Calculated properties

compound	case	method	remark	overall reaction energy per atom removed [eV]
AlF3 (amorphous)	reaction Al* + 3 F* + 2 SiH4(g) → Al vacancy + AlH2F(g) + 2 SiH3F(g) at a top Al atom (originally bonded to 5 F), 1.39 nm² supercell	RPBE//r²SCAN+rVV10	r2SCAN+rVV10 missed its lab check on which materials etch; one site of one small amorphous model	3.57
(0001) LaF3 surface	reaction La* + 3 F* + 2 CO(g) → La vacancy + LaF3(CO)2(g) at a top La atom (originally bonded to 9 F), 1.33 nm² supercell	HSE06-D3(BJ)//r²SCAN+rVV10	not checked against measurements	5.25
GaF3(01-12), fivefold site	reaction Ga* + 3 F* + 2 HCOOH(g) → Ga vacancy + GaF(HCOO)2(g) + 2 HF(g) at a top Ga atom (originally bonded to 5 F), 2.01 nm² supercell	RPBE//r²SCAN+rVV10	r2SCAN+rVV10 missed its lab check on which materials etch	2.06
HfF4(100)	reaction Hf* + 4 F* + 3 C2H6(g) → Hf vacancy + HfF(C2H5)3(g) + 3 HF(g) at a top Hf atom (originally bonded to 6 F), 1.52 nm² cell	r²SCAN+rVV10	this method missed its lab check on which materials etch	11.12